First-principles data

| Crystal | Symmetry | Functional | Second-order elastic constant C<sub>33</sub> [GPa] | Second-order elastic constant C<sub>44</sub> [GPa] | ν<sub>H</sub> | Isotropic aggregate V<sub>P</sub> [km/s] | v<sub>t</sub> (polycrystal) [km/s] | Debye temperature from elastic wave velocities [K] |
|---|---|---|---|---|---|---|---|---|
| TaNbN | P4/nmm | rev-vdW-DF2 | 404.6 | 88.53 | 0.312 | 5.813 | 3.036 | 429.9 |
| RbCaSbBr<sub>6</sub> | P312, No. 149 | HISS+SOC | 9.91 | 4.74 | 0.325 | 2.238 | 1.139 | 111.2 |